Simulation summary

According to r²SCAN, ZnMnSc4 in P-1, No. 2 has a states at the Fermi level per eV per atom of its element (Sc 3d) of 0.95, a states at the Fermi level per eV per atom of its element (Mn 3d) of 0.50 and a states at the Fermi level per eV per atom of its element (Zn 3d) of 0.016.

At the r²SCAN level, Pt5Co3 in Cmmm, No. 65 shows a states at the Fermi level per eV per atom of its element (Co 3d) of 0.71 and a states at the Fermi level per eV per atom of its element (Pt 5d) of 0.43.

According to r2SCAN+rVV10, AlPdCa2 in R3m, No. 160 has a states at the Fermi level per eV per atom of its element (Ca 3d) of 0.40, a states at the Fermi level per eV per atom of its element (Pd 4d) of 0.15 and a states at the Fermi level per eV per atom of its element (Al 3p) of 0.86.

According to r²SCAN, SrY in P4/nmm has a states at the Fermi level per eV per atom of its element (Sr 4d) of 0.65 and a states at the Fermi level per eV per atom of its element (Y 4d) of 0.81.